GGA-PBEsol gives cubic SrCaHfGeO6 (space group F-43m) a conduction-band effective mass of 0.37 mₑ.
GGA-PBEsol gives HfPtS2Se2 (space group Pm) a conduction-band effective mass of 0.51 mₑ.